Relaxed structures from a DFT study of N on O's site in ZrSiO4 (I41/amd)

They can include metastable forms and reference structures, such as a clean host or a free molecule. Learned potentials proposed many of the starting structures, and made any amorphous part.

A periodic cell (NO119Si30Zr30, charge -1), relaxed in HSE06:
180
Lattice="-9.9342 3.3114 -8.982 3.3114 9.9342 8.982 9.9342 -3.3114 -8.982" pbc="T T T"
O 0.002 0.443 -16.797
Si -0.006 1.659 -15.719
O -1.231 1.651 -14.651
O 1.182 1.691 -14.619
Zr -3.309 1.658 -14.219
O 3.312 -0.454 -13.734
O -0.013 3.759 -13.139
Zr 0.013 1.659 -12.727
O 2.081 1.644 -12.289
O -4.525 1.657 -12.303
O -2.095 1.658 -12.307
O 2.096 4.953 -11.652
Zr 6.627 -1.655 -11.221
Si 3.311 1.646 -11.238
Si -3.307 1.657 -11.227
Zr -0.002 4.966 -11.228
O -0.008 0.437 -10.801
O -6.622 2.87 -10.809
O -0.006 2.873 -10.804
O -3.309 2.874 -10.153
O 3.311 2.863 -10.152
O 3.304 7.056 -10.157
O 3.311 0.435 -10.146
Si -0.006 1.656 -9.729
Si 6.625 1.655 -9.731
Zr -3.325 4.968 -9.734
Zr 3.312 4.961 -9.738
O 5.411 -1.654 -9.302
O 7.842 -1.657 -9.309
O -5.41 4.998 -9.342
O -1.216 4.969 -9.312
O 1.215 4.964 -9.314
O 5.407 4.966 -9.317
O 1.213 1.654 -8.655
O 5.408 1.653 -8.655
O 1.22 8.278 -8.651
O -1.219 1.658 -8.65
Si 6.629 -1.655 -8.23
Zr -3.325 1.658 -8.228
Zr 3.311 1.654 -8.241
Si -6.621 4.955 -8.229
Si 0 4.967 -8.236
Zr 3.327 8.277 -8.229
O 3.312 -0.44 -7.809
O 3.311 3.748 -7.816
O -3.311 3.755 -7.814
O -3.307 6.185 -7.817
O 3.304 6.177 -7.819
O 6.624 -0.439 -7.155
O 6.622 3.742 -7.17
O 0.006 3.751 -7.16
O -6.622 6.235 -7.205
O 0.004 6.183 -7.159
O 6.622 6.172 -7.15
N -6.621 3.74 -7.105
Zr -0.001 1.655 -6.738
Zr 6.623 1.661 -6.737
Si -3.304 4.971 -6.737
Si 3.309 4.965 -6.74
Zr 0.002 8.279 -6.738
O -4.508 1.641 -6.315
O -2.085 1.658 -6.309
O 2.096 1.655 -6.318
O 4.526 1.656 -6.318
O 8.717 1.657 -6.317
O -4.52 8.284 -6.32
O -2.092 8.279 -6.317
O 2.085 8.28 -6.31
O 4.509 8.263 -6.317
O -2.078 4.963 -5.67
O 2.094 4.966 -5.663
O 4.522 4.962 -5.66
O 8.724 4.965 -5.658
O -4.492 5.002 -5.637
Zr -6.622 4.91 -5.315
Zr 6.623 4.988 -5.256
Si -3.304 1.654 -5.236
Si 3.311 1.656 -5.24
Si 9.932 1.658 -5.24
Zr 0 4.967 -5.239
Si -3.308 8.281 -5.241
Si 3.305 8.277 -5.237
O 0 0.438 -4.821
O 6.625 0.444 -4.821
O 0.002 2.87 -4.821
O 6.626 2.877 -4.827
O 6.624 7.039 -4.784
O -6.623 7.061 -4.841
O -0.001 7.064 -4.819
O -0.003 9.495 -4.818
O 3.312 0.439 -4.166
O -3.309 2.868 -4.157
O 3.309 2.873 -4.166
O 9.937 2.874 -4.163
O -3.299 7.072 -4.158
O 3.304 7.062 -4.159
O -3.311 9.499 -4.166
O 3.311 9.491 -4.158
Si -6.624 8.26 -3.754
Si 0 1.653 -3.745
Si 6.626 1.664 -3.748
Zr -3.324 4.971 -3.745
Zr 3.314 4.968 -3.742
Zr 9.932 4.968 -3.741
Si -0.001 8.279 -3.743
Si 6.625 8.25 -3.715
O -5.393 4.955 -3.307
O -1.216 4.967 -3.326
O 1.215 4.97 -3.324
O 5.406 4.964 -3.32
O 7.844 4.962 -3.318
O -1.212 1.655 -2.666
O 1.217 1.654 -2.674
O 5.409 1.659 -2.676
O 7.838 1.663 -2.668
O -5.409 8.267 -2.671
O -1.216 8.282 -2.665
O 1.214 8.277 -2.665
O 5.407 8.256 -2.639
O 7.842 8.256 -2.639
Zr 3.313 1.663 -2.238
Si -0.003 4.969 -2.248
Si 6.625 4.966 -2.248
Zr -3.313 8.28 -2.246
Zr 3.312 8.28 -2.241
O -3.304 3.748 -1.82
O 3.31 3.767 -1.835
O 9.94 3.751 -1.824
O -3.307 6.184 -1.823
O 3.31 6.19 -1.827
O 9.939 6.181 -1.822
O -3.312 10.375 -1.836
O -0.001 3.754 -1.171
O 6.625 3.751 -1.169
O -0.005 6.185 -1.172
O 6.628 6.178 -1.164
O 0.009 10.373 -1.172
Zr 0.017 1.655 -0.751
Si 3.311 4.975 -0.75
Si 9.94 4.966 -0.746
Zr -0.003 8.282 -0.749
Zr 6.624 8.276 -0.739
Si -3.311 11.586 -0.747
O 2.101 1.687 -0.359
O -2.098 8.281 -0.333
O 2.094 8.275 -0.327
O 4.526 8.279 -0.319
O -2.094 4.966 0.329
O 2.09 4.986 0.319
O 4.532 4.985 0.319
O 8.722 4.966 0.328
O -4.541 11.566 0.305
O -2.08 11.566 0.305
Zr 0.003 4.967 0.747
Zr 6.621 4.965 0.746
Si -3.313 8.285 0.75
Si 3.308 8.277 0.753
O -0.003 2.873 1.165
O -0.004 7.064 1.167
O 6.627 7.064 1.172
O 0.008 9.492 1.166
O 3.309 7.065 1.832
O 9.933 7.063 1.827
O 3.308 9.495 1.826
Zr 3.312 4.952 2.249
Si 0.001 8.279 2.245
Si 6.624 8.279 2.249
Zr -3.311 11.681 2.258
O 1.209 4.973 2.663
O 1.217 8.279 3.322
O 5.407 8.279 3.323
O 7.839 8.28 3.325
Zr 3.311 8.271 3.743
O 3.311 6.184 4.171
O 0.009 10.373 4.826
Zr 6.623 8.282 5.245
O 2.095 8.28 5.659
O 4.526 8.279 5.66
Si 3.31 8.276 6.737
O 3.311 9.492 7.812

A periodic cell (NO119Si30Zr30, charge +1), relaxed in HSE06:
180
Lattice="-9.9342 3.3114 -8.982 3.3114 9.9342 8.982 9.9342 -3.3114 -8.982" pbc="T T T"
O 0.475 -0.039 -16.173
Si 0.107 1.525 -15.574
O -1.182 1.567 -14.62
O 1.267 1.751 -14.503
Zr -3.304 1.647 -14.22
O 3.351 -0.412 -13.792
O -0.026 3.754 -13.117
Zr 0.008 1.676 -12.645
O 2.112 1.639 -12.251
O -4.527 1.66 -12.307
O -2.099 1.681 -12.296
O 2.093 4.946 -11.646
Zr 6.599 -1.664 -11.24
Si 3.339 1.637 -11.206
Si -3.316 1.667 -11.225
Zr -0.005 4.978 -11.224
O 0.002 0.447 -10.771
O -6.619 2.865 -10.811
O 0.007 2.88 -10.777
O 3.3 7.05 -10.176
O 3.352 0.426 -10.129
O -3.317 2.877 -10.142
O 3.337 2.855 -10.133
Si 6.638 1.643 -9.727
Si 0.008 1.663 -9.702
Zr 3.315 4.921 -9.749
Zr -3.309 4.971 -9.733
O 5.428 -1.658 -9.316
O 7.874 -1.718 -9.322
O -5.41 4.985 -9.323
O -1.21 4.974 -9.317
O 1.226 4.986 -9.308
O 5.403 4.958 -9.312
O 1.196 8.277 -8.668
O 5.429 1.646 -8.641
O -1.212 1.663 -8.637
O 1.228 1.654 -8.638
Zr 3.263 8.125 -8.281
Si 6.653 -1.67 -8.243
Zr 3.325 1.63 -8.219
Zr -3.308 1.661 -8.232
Si -6.63 4.977 -8.25
Si 0.003 4.97 -8.238
O 3.315 -0.455 -7.805
O 3.305 3.724 -7.814
O -3.31 3.755 -7.815
O 3.341 6.143 -7.797
O -3.308 6.185 -7.82
O 6.658 -0.456 -7.161
O -6.606 3.772 -7.162
O 0.008 3.754 -7.166
O 6.633 3.75 -7.157
O -6.641 6.192 -7.173
O -0.011 6.183 -7.158
O 6.593 6.189 -7.156
Zr 6.623 1.646 -6.737
Zr 0.004 1.658 -6.744
Si 3.312 4.918 -6.725
Si -3.301 4.971 -6.74
Zr -0.056 8.272 -6.737
N 4.393 8.763 -6.42
O 2.102 1.647 -6.311
O 4.534 1.644 -6.313
O 8.736 1.599 -6.338
O -4.529 1.66 -6.325
O -2.098 1.658 -6.318
O 1.988 8.206 -6.294
O -4.546 8.272 -6.317
O -2.125 8.277 -6.318
O 4.529 4.934 -5.66
O -4.511 4.983 -5.659
O -2.089 4.964 -5.66
O 2.096 4.96 -5.657
O 8.714 4.977 -5.666
Si 9.932 1.633 -5.235
Si -3.315 1.661 -5.244
Si 3.317 1.652 -5.236
Zr -6.578 4.979 -5.211
Zr -0.003 4.977 -5.248
Zr 6.619 4.972 -5.247
Si -3.334 8.274 -5.235
Si 3.178 8.364 -5.215
O 6.516 7.106 -4.865
O -0.003 0.444 -4.84
O 6.634 0.437 -4.827
O 0.002 2.884 -4.846
O 6.64 2.868 -4.829
O -6.608 7.069 -4.818
O -0.052 7.056 -4.808
O -0.021 9.493 -4.81
O 3.319 0.439 -4.158
O -3.322 2.873 -4.163
O 3.32 2.873 -4.164
O 9.939 2.87 -4.185
O -3.317 7.06 -4.156
O 3.376 7.096 -4.228
O -3.332 9.489 -4.161
O 3.17 9.526 -4.088
Si -0.002 1.667 -3.787
Zr 3.315 4.973 -3.753
Zr 9.93 4.971 -3.751
Si 6.598 8.296 -3.752
Si 6.632 1.654 -3.749
Zr -3.296 4.966 -3.739
Si -6.626 8.281 -3.741
Si -0.021 8.274 -3.737
O -5.385 4.971 -3.308
O -1.211 4.957 -3.313
O 1.219 4.985 -3.32
O 5.402 4.97 -3.332
O 7.827 4.992 -3.339
O -1.214 1.676 -2.702
O 1.213 1.673 -2.705
O 5.414 1.653 -2.674
O 7.84 1.66 -2.665
O 1.201 8.247 -2.664
O 7.822 8.246 -2.679
O -5.414 8.271 -2.661
O -1.226 8.286 -2.651
O 5.393 8.319 -2.664
Zr 3.335 1.649 -2.256
Si 6.616 4.972 -2.254
Si 0.006 4.992 -2.244
Zr -3.315 8.272 -2.241
Zr 3.304 8.287 -2.231
O -3.297 3.736 -1.819
O 3.299 3.752 -1.834
O 9.92 3.756 -1.841
O -3.295 6.173 -1.817
O 3.304 6.185 -1.846
O 9.916 6.182 -1.837
O -3.302 10.367 -1.836
O 0.01 3.772 -1.153
O 6.618 3.755 -1.18
O 6.607 6.184 -1.173
O 0.004 10.382 -1.168
O -0.008 6.188 -1.15
Zr 0.013 1.708 -0.885
Si 3.299 4.97 -0.762
Si 9.91 4.969 -0.76
Zr -0.006 8.292 -0.752
Si -3.314 11.579 -0.757
Zr 6.624 8.269 -0.743
O 2.091 1.613 -0.359
O -2.098 8.285 -0.32
O 2.093 8.273 -0.328
O 4.526 8.27 -0.325
O -2.073 4.941 0.329
O 2.079 4.963 0.317
O 4.51 4.974 0.32
O 8.697 4.968 0.318
O -4.533 11.544 0.311
O -2.1 11.597 0.327
Zr 6.603 4.965 0.74
Zr 0.003 4.989 0.763
Si -3.317 8.281 0.751
Si 3.309 8.273 0.752
O 0.032 2.486 1.114
O 0.001 7.043 1.18
O 6.622 7.054 1.169
O 0.004 9.484 1.163
O 3.299 7.056 1.829
O 9.951 7.053 1.822
O 3.312 9.488 1.826
Zr 3.312 4.963 2.242
Si 0.001 8.277 2.247
Zr -3.299 11.626 2.212
Si 6.626 8.264 2.253
O 1.202 4.904 2.65
O 1.214 8.276 3.326
O 5.409 8.267 3.33
O 7.846 8.267 3.324
Zr 3.312 8.28 3.744
O 3.293 6.19 4.172
O -0.007 10.377 4.813
Zr 6.626 8.273 5.243
O 2.091 8.321 5.676
O 4.521 8.317 5.68
Si 3.305 8.309 6.752
O 3.3 9.506 7.886

A periodic cell (NO119Si30Zr30, charge +2, net moment 1 μB), relaxed in HSE06:
180
Lattice="-9.9342 3.3114 -8.982 3.3114 9.9342 8.982 9.9342 -3.3114 -8.982" pbc="T T T"
N 0.414 -0.063 -16.16
Si 0.09 1.639 -15.554
O -1.195 1.621 -14.609
O 1.269 1.799 -14.5
Zr -3.321 1.656 -14.214
O 3.318 -0.435 -13.818
O -0.029 3.768 -13.111
Zr 0.006 1.706 -12.626
O 2.114 1.627 -12.254
O -4.535 1.655 -12.296
O -2.101 1.684 -12.292
O 2.093 4.939 -11.647
Zr 6.6 -1.659 -11.24
Si 3.341 1.622 -11.208
Si -3.318 1.666 -11.223
Zr -0.007 4.99 -11.222
O 0.01 0.452 -10.769
O -6.651 2.86 -10.782
O 0.017 2.886 -10.773
O 3.286 7.047 -10.204
O 3.353 0.416 -10.127
O 3.341 2.843 -10.138
O -3.316 2.874 -10.138
Zr 3.318 4.891 -9.758
Si 6.64 1.643 -9.727
Si 0.023 1.666 -9.699
Zr -3.31 4.973 -9.729
O 5.435 -1.66 -9.318
O 7.884 -1.72 -9.314
O -5.42 4.972 -9.316
O -1.208 4.977 -9.315
O 1.232 4.997 -9.307
O 5.4 4.956 -9.306
O 1.186 8.271 -8.692
O 5.431 1.645 -8.641
O -1.2 1.667 -8.639
O 1.24 1.657 -8.635
Zr 3.219 8.082 -8.37
Si 6.656 -1.671 -8.241
Zr 3.334 1.621 -8.214
Zr -3.279 1.661 -8.249
Si -6.637 4.969 -8.242
Si 0.008 4.976 -8.238
O 3.32 -0.461 -7.803
O 3.305 3.722 -7.819
O -3.309 3.752 -7.814
O 3.358 6.148 -7.792
O -3.311 6.184 -7.82
O 6.654 -0.458 -7.159
O -6.641 3.756 -7.155
O 0.015 3.761 -7.165
O 6.634 3.751 -7.154
O -6.636 6.183 -7.165
O -0.002 6.193 -7.161
O 6.605 6.192 -7.153
Zr 6.626 1.644 -6.737
Zr 0.021 1.661 -6.742
Si 3.317 4.911 -6.728
Si -3.3 4.97 -6.741
Zr -0.08 8.275 -6.738
O 4.322 8.922 -6.354
O 2.11 1.64 -6.305
O 4.539 1.638 -6.309
O 8.735 1.605 -6.335
O -4.503 1.657 -6.324
O -2.082 1.662 -6.323
O 2.033 8.225 -6.345
O -4.546 8.276 -6.317
O -2.125 8.281 -6.31
O 4.533 4.927 -5.662
O -4.514 4.971 -5.662
O -2.087 4.972 -5.662
O 2.102 4.962 -5.66
O 8.714 4.983 -5.668
Zr -0.001 4.977 -5.251
Si 3.324 1.643 -5.23
Si 9.932 1.646 -5.234
Si -3.282 1.664 -5.239
Zr -6.572 4.99 -5.207
Zr 6.622 4.955 -5.244
Si -3.34 8.277 -5.23
Si 3.11 8.379 -5.172
O 6.529 7.102 -4.87
O 0.002 0.446 -4.841
O 6.629 0.435 -4.822
O 0.009 2.886 -4.845
O 6.638 2.864 -4.824
O -6.601 7.069 -4.818
O -0.027 7.067 -4.82
O 0.002 9.493 -4.816
O 3.394 7.106 -4.257
O -3.311 2.877 -4.167
O 3.323 2.866 -4.16
O 9.939 2.88 -4.184
O -3.321 7.06 -4.156
O -3.332 9.49 -4.15
O 3.324 0.433 -4.145
O 3.165 9.55 -4.093
Si 0.002 1.668 -3.788
Zr 3.317 4.952 -3.756
Zr 9.923 4.974 -3.76
Si 6.629 1.651 -3.743
Zr -3.291 4.971 -3.739
Si -6.626 8.282 -3.742
Si -0.014 8.278 -3.736
Si 6.594 8.289 -3.748
O -5.386 4.953 -3.314
O -1.206 4.97 -3.322
O 1.224 4.992 -3.327
O 5.399 4.971 -3.333
O 7.822 4.991 -3.341
O 5.411 1.649 -2.666
O -1.212 1.678 -2.703
O 1.214 1.673 -2.7
O 7.838 1.658 -2.659
O 1.214 8.248 -2.671
O -5.415 8.267 -2.658
O -1.221 8.29 -2.654
O 5.386 8.313 -2.667
O 7.822 8.256 -2.685
Si 0.01 5 -2.252
Si 6.612 4.972 -2.254
Zr 3.334 1.641 -2.246
Zr -3.315 8.272 -2.236
Zr 3.309 8.289 -2.204
O 3.304 6.184 -1.855
O -3.291 3.737 -1.82
O 3.294 3.747 -1.833
O 9.906 3.761 -1.846
O -3.297 6.174 -1.818
O 9.904 6.189 -1.841
O -3.335 10.367 -1.808
O 0.01 3.776 -1.167
O 6.613 3.755 -1.178
O -0.004 6.192 -1.154
O 6.606 6.185 -1.175
O 0.011 10.381 -1.166
Zr 0.008 1.723 -0.893
Si 3.295 4.97 -0.765
Si 9.886 4.975 -0.771
Zr -0.008 8.29 -0.749
Zr 6.631 8.265 -0.737
Si -3.341 11.576 -0.725
O 2.071 1.606 -0.337
O -2.098 8.285 -0.321
O 2.097 8.276 -0.328
O 4.526 8.268 -0.324
O -2.071 4.942 0.328
O 2.078 4.964 0.316
O 4.506 4.975 0.318
O 8.691 4.972 0.324
O -2.101 11.593 0.338
O -4.546 11.541 0.385
Zr 6.59 4.965 0.739
Zr 0.002 4.991 0.759
Si -3.316 8.28 0.753
Si 3.311 8.274 0.755
O 0.03 2.56 1.112
O -0.001 7.049 1.176
O 6.624 7.051 1.169
O 0.002 9.491 1.16
O 9.96 7.048 1.822
O 3.299 7.057 1.829
O 3.317 9.491 1.826
Zr 3.309 4.964 2.242
Si 0 8.281 2.243
Zr -3.191 11.606 2.237
Si 6.625 8.259 2.256
O 1.203 4.909 2.653
O 1.213 8.28 3.319
O 5.409 8.265 3.332
O 7.844 8.26 3.33
Zr 3.31 8.281 3.733
O 3.291 6.189 4.171
O 0.002 10.381 4.811
Zr 6.618 8.27 5.254
O 2.081 8.325 5.66
O 4.518 8.314 5.665
Si 3.298 8.315 6.722
O 3.3 9.497 7.867

A periodic cell (NO119Si30Zr30, charge +3, net moment 2 μB), relaxed in HSE06:
180
Lattice="-9.9342 3.3114 -8.982 3.3114 9.9342 8.982 9.9342 -3.3114 -8.982" pbc="T T T"
O 0.013 0.41 -16.819
Si 0.019 1.614 -15.732
O -1.21 1.627 -14.681
O 1.224 1.62 -14.643
O 3.318 -0.43 -13.799
O 0.02 3.758 -13.141
Zr 0.036 1.681 -12.749
O -2.064 1.859 -12.424
O -4.512 1.627 -12.336
O 2.099 1.653 -12.304
O 2.06 4.968 -11.642
Si -3.236 1.691 -11.353
Zr 6.648 -1.645 -11.226
Si 3.312 1.659 -11.224
Zr -0.01 4.967 -11.209
O -0.037 0.429 -10.835
O -6.588 2.85 -10.81
O -0.016 2.87 -10.792
O 3.31 0.441 -10.149
O -3.292 2.631 -10.076
O 3.294 2.875 -10.146
O 3.304 7.049 -10.146
Si -0.028 1.636 -9.739
Si 6.628 1.667 -9.722
Zr -3.309 5 -9.726
Zr 3.258 4.963 -9.713
O 5.422 -1.633 -9.323
O 7.862 -1.647 -9.328
O -5.381 4.944 -9.305
O -1.235 5.001 -9.262
O 1.185 5.011 -9.268
O 5.36 4.973 -9.302
O -1.257 1.595 -8.663
O 1.187 1.635 -8.656
O 5.409 1.671 -8.651
O 1.208 8.282 -8.657
Si 6.645 -1.62 -8.267
Zr 3.333 8.261 -8.256
Zr 3.307 1.659 -8.241
Si -6.607 4.958 -8.236
Si -0.02 5.007 -8.175
Zr -3.309 1.751 -8.084
O 3.295 -0.442 -7.831
O -3.296 3.79 -7.796
O 3.28 3.752 -7.808
O -3.313 6.206 -7.812
O 3.295 6.187 -7.79
O 6.64 -0.405 -7.19
O -6.601 3.742 -7.16
O -6.612 6.176 -7.162
O -0.02 3.744 -7.142
O 6.586 3.772 -7.134
O 6.57 6.202 -7.138
O -0.002 6.201 -7.035
Zr 0.017 1.598 -6.768
Zr -0.001 8.358 -6.835
Zr 6.612 1.705 -6.742
Si -3.296 5.014 -6.714
Si 3.297 4.961 -6.724
O 2.089 1.639 -6.322
O 8.714 1.631 -6.315
O -4.517 1.683 -6.28
O -2.093 1.671 -6.288
O 4.519 1.657 -6.329
O -2.036 8.23 -6.27
O -4.5 8.304 -6.331
O 2.048 8.278 -6.288
O 4.506 8.303 -6.327
O 8.698 5.029 -5.672
O -4.514 4.977 -5.648
O -2.076 4.997 -5.642
O 2.085 4.95 -5.635
O 4.515 4.951 -5.649
Zr 6.626 -1.536 -5.333
Si 3.311 1.641 -5.247
Si -3.302 1.672 -5.195
Si 9.931 1.66 -5.236
Zr 0.012 4.805 -5.213
Zr -6.608 4.972 -5.242
Zr 6.61 4.985 -5.222
Si -3.297 8.276 -5.237
Si 3.299 8.274 -5.247
O 0.013 0.397 -4.852
O 6.586 0.487 -4.849
O 0.009 2.81 -4.828
O 6.636 2.898 -4.795
O -6.642 7.06 -4.827
O 6.626 7.077 -4.815
O -0.126 9.591 -4.82
N 0.615 7.098 -4.325
O 3.312 0.426 -4.168
O 3.323 2.849 -4.16
O 9.912 2.881 -4.169
O -3.36 7.066 -4.157
O 3.378 7.055 -4.166
O -3.286 9.497 -4.162
O -3.286 2.892 -4.139
O 3.257 9.467 -4.134
Si -6.671 8.276 -3.754
Si 0.016 1.585 -3.748
Si 6.624 1.674 -3.737
Zr 3.341 4.926 -3.739
Zr -3.322 4.985 -3.724
Zr 9.932 4.972 -3.741
Si 6.672 8.291 -3.747
O 0.99 7.846 -3.357
O 1.231 4.865 -3.298
O -5.406 4.974 -3.316
O -1.185 4.986 -3.34
O 5.415 4.973 -3.313
O 7.844 4.979 -3.317
Si -0.256 9.108 -3.326
O -1.198 1.617 -2.679
O 1.23 1.614 -2.675
O -5.459 8.289 -2.673
O 5.453 8.291 -2.657
O 7.866 8.288 -2.66
O 5.424 1.619 -2.644
O 7.828 1.615 -2.641
O -1.339 8.203 -2.627
Zr 3.47 8.256 -2.28
Zr 3.319 1.636 -2.244
Si 0.004 4.913 -2.236
Si 6.633 4.974 -2.24
Zr -3.434 8.271 -2.236
O 0.247 9.967 -1.982
O 3.34 3.736 -1.826
O -3.285 3.768 -1.818
O 9.92 3.751 -1.829
O -3.316 6.196 -1.816
O 3.294 6.174 -1.845
O 9.943 6.189 -1.831
O -3.287 10.356 -1.822
O -0.028 3.719 -1.154
O 6.629 3.749 -1.165
O 0.022 6.156 -1.17
O 6.624 6.186 -1.16
Zr 0.022 1.614 -0.763
Si 3.306 4.957 -0.756
Si 9.935 4.972 -0.77
Zr 6.656 8.288 -0.73
Si -3.275 11.573 -0.744
Zr -0.129 8.092 -0.59
O 2.038 8.243 -0.47
O 4.5 8.262 -0.359
O 2.117 1.642 -0.339
O -2.139 8.281 -0.269
O 2.083 4.944 0.315
O -2.086 5.005 0.335
O 4.522 4.974 0.322
O 8.728 4.983 0.329
O -2.046 11.527 0.329
O -4.497 11.589 0.329
Zr 6.605 4.982 0.747
Si 3.238 8.252 0.675
Zr 0 4.881 0.786
Si -3.383 8.298 0.779
O -0.009 9.497 1.087
O 0.026 2.835 1.164
O -0.035 7.059 1.211
O 6.648 7.065 1.166
O 3.24 7.048 1.769
O 9.943 7.099 1.795
O 3.245 9.466 1.761
Zr 3.31 4.957 2.233
Si 6.613 8.286 2.239
Si -0.02 8.327 2.254
Zr -3.33 11.597 2.256
O 1.206 4.957 2.655
O 1.199 8.318 3.308
O 5.387 8.266 3.301
O 7.831 8.312 3.308
Zr 3.295 8.248 3.707
O 3.282 6.172 4.138
O 0.006 10.383 4.837
Zr 6.591 8.283 5.229
O 4.526 8.247 5.649
O 2.093 8.255 5.643
Si 3.307 8.251 6.721
O 3.318 9.466 7.8

A periodic cell (NO119Si30Zr30, charge +4, net moment 1 μB), relaxed in HSE06:
180
Lattice="-9.9342 3.3114 -8.982 3.3114 9.9342 8.982 9.9342 -3.3114 -8.982" pbc="T T T"
O 0.055 0.414 -16.82
Si 0.028 1.626 -15.739
O -1.198 1.614 -14.68
O 1.228 1.641 -14.644
O 3.301 -0.435 -13.796
O 0.022 3.772 -13.145
Zr 0.046 1.729 -12.751
O -4.505 1.682 -12.359
O -2.055 1.817 -12.411
O 2.096 1.66 -12.298
O 2.076 4.96 -11.634
Si -3.251 1.697 -11.35
Zr 6.645 -1.64 -11.23
Si 3.312 1.654 -11.22
Zr 0 4.99 -11.206
O -0.035 0.461 -10.803
O -6.594 2.832 -10.8
O -0.016 2.895 -10.788
O 3.289 0.429 -10.153
O -3.289 2.646 -10.077
O 3.302 2.866 -10.138
O 3.307 7.047 -10.149
Si -0.025 1.682 -9.716
Si 6.633 1.668 -9.722
Zr -3.301 4.997 -9.725
Zr 3.272 4.954 -9.715
O 7.865 -1.655 -9.323
O 5.427 -1.62 -9.324
O -5.38 4.93 -9.305
O -1.227 5.032 -9.25
O 1.194 5.023 -9.259
O 5.37 4.983 -9.311
O 5.412 1.662 -8.653
O 1.196 8.284 -8.689
O -1.253 1.611 -8.649
O 1.192 1.657 -8.643
Si 6.648 -1.606 -8.264
Zr 3.327 8.263 -8.3
Zr 3.316 1.655 -8.237
Si -6.604 4.953 -8.232
Si -0.011 5.026 -8.165
Zr -3.306 1.753 -8.087
O 3.307 -0.447 -7.825
O -3.294 3.79 -7.799
O 3.316 3.756 -7.802
O -3.319 6.208 -7.813
O 3.263 6.2 -7.779
O 6.652 -0.401 -7.18
O -6.608 3.737 -7.155
O -6.603 6.176 -7.166
O -0.028 3.75 -7.142
O 6.573 3.775 -7.132
O 6.582 6.198 -7.14
O 0.022 6.213 -7.003
Zr -0.036 8.385 -6.881
Zr 0.017 1.6 -6.755
Zr 6.623 1.701 -6.74
Si -3.299 5.013 -6.717
Si 3.287 4.966 -6.724
O 2.031 8.449 -6.381
O 2.094 1.63 -6.316
O 4.528 1.637 -6.324
O 8.722 1.643 -6.317
O -4.517 1.693 -6.279
O -2.092 1.672 -6.286
O -2.037 8.23 -6.282
O 4.502 8.236 -6.288
O -4.499 8.304 -6.333
O 8.701 5.03 -5.669
O 2.074 4.882 -5.637
O -4.513 4.973 -5.647
O -2.076 4.993 -5.647
O 4.483 5.015 -5.613
Zr 6.628 -1.548 -5.317
Si 3.318 1.595 -5.251
Si 3.246 8.459 -5.345
Si -3.301 1.677 -5.195
Si 9.939 1.674 -5.243
Zr 0.001 4.77 -5.219
Zr -6.603 4.97 -5.239
Zr 6.618 4.983 -5.226
Si -3.292 8.271 -5.243
O 0.021 0.39 -4.837
O 6.616 0.48 -4.847
O 0.002 2.796 -4.825
O 6.623 2.896 -4.793
O -6.634 7.053 -4.826
O 6.63 7.073 -4.818
O -0.067 9.513 -4.792
O 2.813 7.09 -4.3
O 3.313 0.397 -4.162
O 3.337 2.803 -4.153
O 9.924 2.889 -4.172
O -3.348 7.06 -4.164
O -3.26 9.48 -4.156
O -3.283 2.895 -4.136
N 1.444 7.216 -4.147
O 3.342 9.483 -4.124
Zr 9.928 4.98 -3.75
Si 0.018 1.574 -3.736
Si 6.63 1.668 -3.735
Zr 3.333 4.79 -3.738
Zr -3.323 4.984 -3.725
Si -6.653 8.266 -3.748
Si 6.649 8.285 -3.745
O -1.169 5.028 -3.358
O 1.23 4.845 -3.306
O -5.405 4.964 -3.313
O 5.395 4.985 -3.319
O 7.829 4.977 -3.327
Si -0.143 9.041 -3.291
O 1.292 8.047 -3.096
O -1.197 1.614 -2.672
O 1.237 1.617 -2.671
O 5.397 8.232 -2.691
O -5.435 8.277 -2.671
O 7.839 8.297 -2.652
O 5.426 1.609 -2.644
O 7.835 1.62 -2.638
O -1.234 8.1 -2.648
Zr -3.396 8.258 -2.252
Zr 3.327 1.595 -2.221
Si 0.006 4.921 -2.239
Si 6.621 4.975 -2.247
Zr 3.455 8.353 -2.143
O 3.298 6.193 -1.902
O 0.179 9.988 -1.943
O 3.341 3.734 -1.827
O -3.271 3.769 -1.82
O 9.909 3.76 -1.846
O -3.313 6.193 -1.821
O 9.926 6.199 -1.847
O -3.255 10.341 -1.822
O -0.039 3.72 -1.165
O 6.613 3.75 -1.172
O 0.05 6.149 -1.16
O 6.618 6.188 -1.168
Zr 0.026 1.622 -0.764
Si 3.305 4.987 -0.781
Si 9.922 4.981 -0.792
Zr 6.676 8.28 -0.726
Si -3.273 11.553 -0.737
Zr -0.126 8.088 -0.58
O 2.059 8.263 -0.409
O 2.123 1.64 -0.34
O -2.133 8.269 -0.283
O 4.506 8.29 -0.32
O -2.081 5.014 0.334
O 2.089 4.966 0.298
O 4.518 5.003 0.303
O 8.716 4.993 0.31
O -2.045 11.524 0.337
O -4.497 11.57 0.338
Zr 6.587 4.978 0.735
Si 3.25 8.261 0.733
Zr 0.006 4.889 0.778
Si -3.378 8.296 0.773
O -0.011 9.501 1.093
O 0.024 2.843 1.156
O -0.032 7.061 1.218
O 6.653 7.062 1.158
O 3.258 7.047 1.799
O 9.921 7.112 1.8
O 3.262 9.476 1.799
Zr 3.312 4.952 2.234
Si 6.621 8.276 2.24
Si -0.014 8.332 2.258
Zr -3.308 11.591 2.26
O 1.214 4.957 2.649
O 1.204 8.323 3.311
O 5.4 8.251 3.307
O 7.843 8.288 3.306
Zr 3.304 8.241 3.73
O 3.29 6.163 4.148
O -0.002 10.39 4.836
Zr 6.605 8.262 5.229
O 2.093 8.255 5.645
O 4.533 8.234 5.652
Si 3.31 8.247 6.716
O 3.323 9.464 7.796
